Computed values

monoclinic Ag2ZnSb [P2/m]; r2SCAN+rVV10; crystal density: 8.59 g/cm^3; decomposition energy (negative if stable): 33 meV/atom; cohesive energy: 2.71 eV atom⁻¹; D(EF): 0.24 per eV per atom
FeF3 [Cmcm]; r2SCAN+U; crystal density: 4.09 g/cm^3; decomposition energy (negative if stable): 130 meV/atom; vs expt.: FeF3 (D0_12, R-3c): density 3.52 g/cm³
FeIn4Si5 [P3m1]; r²SCAN; crystal density: 5.20 g/cm^3; cohesive energy: 3.79 eV atom⁻¹; D(EF): 0.22 per eV per atom
orthorhombic Cu3Zn3In [Pmmm]; r²SCAN; crystal density: 8.22 g/cm^3; decomposition energy (negative if stable): 26 meV/atom; cohesive energy: 2.72 eV atom⁻¹; D(EF): 0.25 per eV per atom
monoclinic Th2Tc3Fe [C2/m]; r²SCAN; crystal density: 11.85 g/cm^3; decomposition energy (negative if stable): 38 meV/atom; cohesive energy: 5.97 eV atom⁻¹; D(EF): 0.75 per eV per atom
trigonal Zn3Mo2N4 [P3m1]; r²SCAN; crystal density: 7.21 g/cm^3; decomposition energy (negative if stable): 276 meV/atom; cohesive energy: 3.98 eV atom⁻¹; D(EF): 0.20 per eV per atom
Be3ScN3 [P63/mmc]; LAK; crystal density: 3.29 g/cm^3
cubic Ca2CuSb [Fm-3m]; r2SCAN+rVV10; crystal density: 4.41 g/cm^3; cohesive energy: 3.45 eV atom⁻¹; D(EF): 0.025 per eV per atom
orthorhombic YW4B [Pmmn]; r²SCAN; crystal density: 14.04 g/cm^3; decomposition energy (negative if stable): 47 meV/atom; cohesive energy: 7.15 eV atom⁻¹; D(EF): 0.42 per eV per atom
orthorhombic La3Si3Sb [Cmcm]; r²SCAN; crystal density: 5.67 g/cm^3; decomposition energy (negative if stable): 157 meV/atom; cohesive energy: 4.88 eV atom⁻¹; D(EF): 0.28 per eV per atom
Ni2TiSiO6 [R3]; r2SCAN+U; crystal density: 5.11 g/cm^3; decomposition energy (negative if stable): 75 meV/atom
orthorhombic Ag2MnSe3S [Pmn21]; r2SCAN+rVV10; crystal density: 5.76 g/cm^3; decomposition energy (negative if stable): 30 meV/atom; cohesive energy: 3.35 eV atom⁻¹; D(EF): 0.25 per eV per atom
orthorhombic SiS2 [Pmc21], no spin; r2SCAN+rVV10; crystal density: 2.36 g/cm^3; cohesive energy: 4.36 eV atom⁻¹; vs expt.: SiS2 (Ibam): density 2020 kg/m³ (298 K), cohesive energy 4.21 eV per atom (heats of formation)
Li2Se [C2/m]; r²SCAN; crystal density: 2.84 g/cm^3; cohesive energy: 3.29 eV atom⁻¹; vs expt.: Li2Se (Fm-3m): cohesive energy 224 kcal/mol (298 K); Li2Se (fluorite, Fm-3m): density 2.83 g/cm³ (X-ray)
rhombohedral GaAlO3 [R3c]; r²SCAN; crystal density: 5.32 g/cm^3; decomposition energy (negative if stable): 15 meV/atom; cohesive energy: 5.67 eV atom⁻¹
tetragonal Co2Sn2Ge [P-4c2]; r²SCAN; crystal density: 8.59 g/cm^3; decomposition energy (negative if stable): 241 meV/atom; cohesive energy: 3.77 eV atom⁻¹; D(EF): 0.30 per eV per atom
Ba2SrGe2 [Pnma]; r²SCAN; crystal density: 5.00 g/cm^3; decomposition energy (negative if stable): 85 meV/atom; cohesive energy: 3.33 eV atom⁻¹; D(EF): 0.11 per eV per atom
monoclinic Sr3AlWN5 [P21]; r²SCAN; crystal density: 5.41 g/cm^3; decomposition energy (negative if stable): 66 meV/atom; cohesive energy: 5.30 eV atom⁻¹
NiGe3 [R-3m]; r²SCAN; crystal density: 6.32 g/cm^3; decomposition energy (negative if stable): 117 meV/atom; cohesive energy: 4.09 eV atom⁻¹; D(EF): 0.28 per eV per atom
VWFe6 [P-6m2]; r²SCAN; crystal density: 9.52 g/cm^3; decomposition energy (negative if stable): 275 meV/atom; cohesive energy: 4.88 eV atom⁻¹; D(EF): 0.59 per eV per atom
Ca2ScAsS2 [I4/mmm]; r2SCAN+rVV10; crystal density: 3.34 g/cm^3; decomposition energy (negative if stable): 70 meV/atom; cohesive energy: 5.10 eV atom⁻¹
spinel MnO2; r2SCAN+U; crystal density: 4.40 g/cm^3; decomposition energy (negative if stable): 67 meV/atom; vs expt.: MnO2 (pyrolusite, rutile type, P42/mnm): density 5.234 g/cm³ (298 K, X-ray density)
triclinic Zr2Sn4Ta2O13 [P1]; r²SCAN; crystal density: 6.55 g/cm^3; decomposition energy (negative if stable): 58 meV/atom; cohesive energy: 6.27 eV atom⁻¹
monoclinic Co2Ru5 [C2/m]; r²SCAN; crystal density: 11.54 g/cm^3; decomposition energy (negative if stable): 28 meV/atom; D(EF): 0.80 per eV per atom
Ta5N3 [Cm]; r²SCAN; crystal density: 15.30 g/cm^3; decomposition energy (negative if stable): 53 meV/atom; cohesive energy: 7.83 eV atom⁻¹; D(EF): 0.33 per eV per atom
orthorhombic CuTi2MoO6 [Pmma]; r2SCAN+U; crystal density: 4.88 g/cm^3; decomposition energy (negative if stable): 109 meV/atom; D(EF): 0.08 per eV per atom
YCu3GaTc3O12 [R-3]; r2SCAN+U; crystal density: 6.65 g/cm^3; decomposition energy (negative if stable): 29 meV/atom
monoclinic Ni2In2O5 [C2/m]; r2SCAN+U; crystal density: 6.78 g/cm^3; decomposition energy (negative if stable): 97 meV/atom
tetragonal BiSeO2 [P4/nmm]; r2SCAN+rVV10; crystal density: 7.97 g/cm^3; decomposition energy (negative if stable): 219 meV/atom; cohesive energy: 3.59 eV atom⁻¹; D(EF): 0.30 per eV per atom
Cu2NiSnS4 [Fmm2]; r²SCAN; crystal density: 4.68 g/cm^3; decomposition energy (negative if stable): 25 meV/atom; cohesive energy: 3.87 eV atom⁻¹; D(EF): 0.17 per eV per atom
hexagonal CrFe3As3 [P63/mmc]; r2SCAN+rVV10; crystal density: 6.98 g/cm^3; decomposition energy (negative if stable): 109 meV/atom; cohesive energy: 4.04 eV atom⁻¹; D(EF): 0.60 per eV per atom
orthorhombic AgF2 [I212121]; r²SCAN; crystal density: 5.02 g/cm^3; decomposition energy (negative if stable): 93 meV/atom; cohesive energy: 2.76 eV atom⁻¹; vs expt.: AgF2 (orthorhombic, Pbca): density 5.942 g/cm³